Computed values

| formula | case | theory | remark | result |
|---|---|---|---|---|
| a-Si3N4 with an areal density of 4.3 per nm² for NH2 and 4.3 per nm² for NH | reaction C4H7O2* + H2 → nPrCOOH + H* at a full inhibitor layer of butanoic acid (bound by nPrCOOH + NH2* → C4H7O2* + NH3; 4.3 per nm²), 1.16 nm² periodic slab, gas held at 10 Pa | transition-state theory on r2SCAN+rVV10 | this method missed its lab check on layers' densities and losses; its edge-sharing tetrahedra may be unusually reactive; one patch of a glass that a learned potential made; the slab has a lower form | activation energy of the reaction from the adsorbed state, from the local Arrhenius slope at 250 °C 1.85 eV; log10 of the pre-exponential factor for the reaction from the adsorbed state in s⁻¹ at 250 °C 9.9; base-10 logarithm of the unimolecular rate constant from the adsorbed state in s⁻¹ at 250 °C -7.9; decadic logarithm of the reverse reaction rate constant, k in s⁻¹, at 250 °C -0.2; Arrhenius desorption energy E_des of the gaseous product, T = 250 °C 0.75 eV; log10 of the prefactor of desorption of the gaseous product in s⁻¹ at 250 °C 17.6 |
| a-HfO2 slab with 6.7 surface OH per nm² | reaction O-H* + HfCl4 → O-HfCl3* + HCl at a full inhibitor layer of methanesulfonic acid (bound by MeSO3H + OH* → CH3SO3* + H2O; 4.2 per nm²), less one molecule per cell,, 1.19 nm² periodic slab, gas held at 10 Pa | transition-state theory on optB88-vdW//r2SCAN+rVV10 | not checked against measurements; one patch of a glass that a learned potential made; the reference layer relaxed to a lower form; with estimated vibrations | activation energy of the reaction from the adsorbed state, from the local Arrhenius slope at 250 °C 0.69 eV; base-10 logarithm of the unimolecular rate constant from the adsorbed state in s⁻¹ at 250 °C 6.4; log10 of the reaction probability per surface collision at 250 °C -0.2 |
| bare W(110) | reaction Hf(NMe2)4 → C8H23HfN4* + H* (by C-H scission; Hf(NMe2)4 = tetrakis(dimethylamido)hafnium) at a full inhibitor layer of isopropanol (bound by iPrOH → C3H7O* + ½ H2; 4.0 per nm²), less one molecule per cell,, 1.48 nm² cell, gas at 10 Pa | transition-state theory on r2SCAN+rVV10 | not checked against measurements; from a constrained structure, not a true saddle; with estimated vibrations | activation energy of the reaction from the adsorbed state, from the local Arrhenius slope at 250 °C 0.73 eV; log10 of the pre-exponential factor for the reaction from the adsorbed state in s⁻¹ at 250 °C 8.5; base-10 logarithm of the unimolecular rate constant from the adsorbed state in s⁻¹ at 250 °C 1.5; decadic logarithm of the reverse reaction rate constant, k in s⁻¹, at 250 °C 2.3; log10 of the reaction probability per surface collision at 250 °C -11.7 |
| a-Al2O3 slab with 7.2 surface OH per nm² | reaction Mo(CO)6 → Mo(CO)5* + CO at a full inhibitor layer of butylamine (bound by BuNH2 + OH* → C4H10N* + H2O; 3.6 per nm²), 1.11 nm² periodic slab, gas held at 10 Pa | transition-state theory on ωB97M-V//r2SCAN+rVV10 | not checked against measurements; an unconfirmed saddle; one patch of a glass that a learned potential made; the slab has a lower form; with estimated vibrations | activation energy of the reaction from the adsorbed state, from the local Arrhenius slope at 250 °C 1.32 eV; base-10 logarithm of the unimolecular rate constant from the adsorbed state in s⁻¹ at 250 °C -1.5; decadic logarithm of the reverse reaction rate constant, k in s⁻¹, at 250 °C 11.0; log10 of the reaction probability per surface collision at 250 °C -12.9 |
| clean ruthenium (0001) surface | reaction [C4H10O3P]H* + Hf(NEtMe)4 → [C4H10O3P]Hf(NEtMe)3* + HNEtMe (Hf(NEtMe)4 = tetrakis(ethylmethylamido)hafnium) at a full inhibitor layer of butylphosphonic acid (bound by BuPO3H2 → PC4H10O3* + ½ H2; 5.7 per nm²), less one molecule per cell,, 1.57 nm² periodic slab, gas held at 10 Pa | transition-state theory on r2SCAN+rVV10 | not checked against measurements; a higher saddle may lie on the way; from a constrained structure, not a true saddle; the reference layer relaxed to a lower form; with estimated vibrations | activation energy of the reaction from the adsorbed state, from the local Arrhenius slope at 250 °C 1.80 eV; log10 of the pre-exponential factor for the reaction from the adsorbed state in s⁻¹ at 250 °C 9.7; base-10 logarithm of the unimolecular rate constant from the adsorbed state in s⁻¹ at 250 °C -7.6; log10 of the reaction probability per surface collision at 250 °C -22.5 |
| methyl-functionalized amorphous SiO2 (model of SiOCH) with 2.8 Si-CH3/nm² and 1.4 OH/nm² | reaction O-H* + MoCp2H2 → O-MoH2(C5H5)* + CpH (MoCp2H2 = bis(cyclopentadienyl)dihydridomolybdenum), 1.45 nm² periodic slab, gas held at 10 Pa | transition-state theory on ωB97M-V//r2SCAN+rVV10 | r2SCAN+rVV10 missed its lab check on sticking probabilities; one patch of a glass that a learned potential made; the slab may have a lower form | activation energy of the reaction from the adsorbed state, from the local Arrhenius slope at 250 °C 2.04 eV; base-10 logarithm of the unimolecular rate constant from the adsorbed state in s⁻¹ at 250 °C -8.1; decadic logarithm of the reverse reaction rate constant, k in s⁻¹, at 250 °C 2.3; log10 of the reaction probability per surface collision at 250 °C -17.3 |
| bare TiN(100) | reaction Mo(C6H6)2 → C12H11Mo* + H* (by C-H scission, on the surface's metal atoms) at a full inhibitor layer of bis(dimethylamino)dimethylsilane (bound by SiMe2(NMe2)2 → SiC4H12N* + C2H6N*; 1.1 per nm²), 1.78 nm² cell, gas at 10 Pa | transition-state theory on r2SCAN+rVV10 | not checked against measurements; from a constrained structure, not a true saddle; its electronic state is in doubt; with estimated vibrations | activation energy of the reaction from the adsorbed state, from the local Arrhenius slope at 250 °C 1.81 eV; log10 of the pre-exponential factor for the reaction from the adsorbed state in s⁻¹ at 250 °C 12.7; base-10 logarithm of the unimolecular rate constant from the adsorbed state in s⁻¹ at 250 °C -4.7 |